First-principles data

| formula | symmetry | system | functional | result |
|---|---|---|---|---|
| calcium manganese oxide (Ca<sub>2</sub>Mn<sub>3</sub>O<sub>8</sub>) | C2/m | - | r²SCAN | net magnetic moment μ 0.69 μB per atom |
| Mo<sub>4</sub>SSe<sub>5</sub>Te<sub>2</sub> | P3m1 | biaxially strained by -0.8% in the (0001) plane | PBE0@PBE | calculated smallest valence-to-conduction band gap at the same k-point 2.330 eV |